Computed values

DFT-PBE run on HfTi4N5 (R-3m), +0.75% uniaxial strain along [11-20] finished: mean strain normal to the load axis = -0.175 %
WC+SOC run on cobalt nickel germanide (CoNi2Ge6) (I4/mmm, no. 139) finished: calculated electronic band gap = 0.00 eV
DFT-PBE run on RuIrCo intermetallic (P3m1, no. 156) finished: near-Fermi-level density of states (DOS, window half-width ≈ 0.4 eV) = 1.190 states/eV per atom, highest spin moment of any atom = 1.367 μ_B
DFT-PBE run on In3Cu5O4 (C2), +1.5% biaxial strain in the (100) plane finished: volume per atom = 17.9 Å³ per atom